Cs₂MoI₆ in P3̄m1 was studied in SOGGA11, where its net magnetization equals 0.2 Bohr magnetons per atom. Within r2SCAN+rVV10, Ge₂BiNbO₆ in R3 (same cell size and shape as Sn₂BiNbO₆) is found to have a calculated direct band gap of 2.558 eV. Within MACE-MPA-0 (machine-learned potential), CoNi₂Ga in P4/mmm is found to have a c44 of 108.1 GPa and a Poisson's ratio (Voigt–Reuss–Hill average) of 0.306. Within LAK, LiMgPtPb in F4̄3m is found to have a density of states within about 0.2 eV of the Fermi energy of 0.256 states/eV per atom and a mean Fermi velocity ⟨vF⟩ of 10.07 10⁵ m/s. Within PET-OMAD-S (machine-learned potential), Pd5SnPb in P4/mmm is found to have a Hill-averaged shear modulus GH of 47.29 GPa, a Young's modulus (Voigt–Reuss–Hill average) of 127.3 GPa, a c11 of 180.9 GPa, a c12 of 111.2 GPa, a c13 of 119.1 GPa and a c33 of 177.8 GPa. Within LDA, TaW₇ in P4/mmm is found to have a volume of 16 A^3/atom. Within optB88-vdW, LaIrSbO6 in P312 is found to have a density of states within about 0.4 eV of the Fermi energy of 0.504 states/eV per atom, a spin polarization ratio near the Fermi energy of -37.79 % and a largest local spin magnetic moment μ_spin of 0.583 Bohr magnetons. Within BLYP, Hf₅C₄P in Immm is found to have a density of states within about 0.2 eV of the Fermi energy of 0.163 states/eV per atom. Within r2SCAN, LaRu₂Ge in Cmcm is found to have a ΔHf of -0.5 eV per atom. Within r2SCAN+rVV10, Hf4S5Te3 in P3m1 is found to have a density of states within about 0.4 eV of the Fermi energy of 0.234 states/eV per atom. Within PBEsol, Nb₂WMo in Fm3̄m (remark: without LO-TO splitting) is found to have a highest phonon wavenumber at q = 0 (without LO–TO splitting) of 250 1/cm. Within PBEsol, AlB2-type manganese diboride (sheared by +1.12% between the [11̄00] and [0001] axes) is found to have a density of states within about 0.4 eV of the Fermi energy of 0.271 states/eV per atom, a strain energy of 0.446 meV per atom and a τ_shear of 1.720 GPa. RbAuF6 in R-3 was studied in SevenNet-0 (machine-learned potential), where its Hill-averaged shear modulus GH equals 5.47 GPa, its Young's modulus (Voigt–Reuss–Hill average) equals 14.22 GPa, its c11 equals 22.10 GPa, its c12 equals 10.59 GPa, its c13 equals 4.93 GPa and its c33 equals 22.26 GPa. Within r2SCAN, V₃Ge in Pm3̄n (same cell size and shape as V₃Sn) (remark: without LO-TO splitting) is found to have a highest phonon wavenumber at q = 0 (without LO–TO splitting) of 218 1/cm. Fe₂Rh₃Pt₂ in C2/m was studied in r2SCAN (remark: not the ground state), where its density of states within about 0.2 eV of the Fermi energy equals 0.885 states/eV per atom, its spin polarization ratio near the Fermi energy equals -2.90 % and its largest local spin magnetic moment μ_spin equals 3.443 Bohr magnetons. Within r2SCAN, Sc₃Mn₂IrSnGe₂ in Amm2 (uniaxial [010] strain of +4.5%, laterally clamped) is found to have a density of states within about 0.2 eV of the Fermi energy of 0.401 states/eV per atom, a spin polarization ratio near the Fermi energy of 0.80 % and a largest local spin magnetic moment μ_spin of 3.678 Bohr magnetons. Within MACE-MPA-0 (machine-learned potential), Ti4GaC2O in P-6m2 is found to have a c44 of 67.28 GPa, a Poisson's ratio (Voigt–Reuss–Hill average) of 0.259, a longitudinal wave velocity of the polycrystalline aggregate of 7.133 km s⁻¹, a polycrystalline transverse sound velocity of 4.070 km s⁻¹ and a Debye characteristic temperature from elastic data of 590.5 K. Within rVV10, CuFeBi in P4/nmm is found to have a volume of 18 A^3/atom. Within ωB97X, Bi₃SbTe₃ in P2₁/m (same cell size and shape as Bi₃SbSe₃) is found to have a calculated band gap of 3.9 eV. Pd₄In₃ in R3̄ was studied in r2SCAN, where its incompressibility equals 128 GPa. Within r2SCAN, PbGe₂SSe₂ in Imm2 (at 4 GPa) is found to have an a-axis lattice constant of 3.912 Å, a length of lattice vector b of 5.659 Å, a c of 12.38 Å, a theoretical density of 6.575 g/cc, an average distance from each atom to its closest neighbor of 2.663 Å and a shortest bond length from S to its first coordination sphere of 2.755 Å. Within TASK, HfNbPtS₆ in P3m1 is found to have a density of states within about 0.2 eV of the Fermi energy of 0.244 states/eV per atom. MnPSe₄ in C2/m was studied in PBEsol+SOC, where its density of states within about 0.2 eV of the Fermi energy equals 0.264 states/eV per atom, its largest local spin magnetic moment μ_spin equals 2.551 Bohr magnetons and its maximum magnitude of the site-projected orbital moment equals 0.032 Bohr magnetons. LaPt₂Zn₂ in I4/mmm was studied in PBEsol, where its incompressibility equals 119 GPa.